Crystal	Space group	System	Theory	Result
ScZn2Te3H	P-6m2, no. 187	-	AM05	density of states within about 0.2 eV of the Fermi level 0.129 states/eV per atom
LaYAl4	I-4m2	-	GGA-PBE	density of states within about 0.4 eV of the Fermi level 0.571 states/eV per atom; energy of mixing from YAl2 and LaAl2 in the Fd-3m structure 23.84 meV/atom
NiAl	R-3m, no. 166	neutral V(Al) defect, biaxially strained by +1.6% in the (0001) plane ({111} in cubic notation), cell of 32 atoms, aluminum-rich conditions	GGA-PBE	formation energy 2.03 eV
Be2Zn2Se3Te	Pmm2, no. 25	-	SevenNet-l3i5 (machine-learned potential)	shear modulus (Hill average) 28.61 GPa; Young's modulus (Hill average) 73.98 GPa; highest zone-centre vibration of the computed cell 495.9 cm⁻¹; Poisson's ratio (Hill average) 0.293; longitudinal speed of sound in a polycrystal 4.485 km/s; transverse speed of sound in a polycrystal 2.428 km/s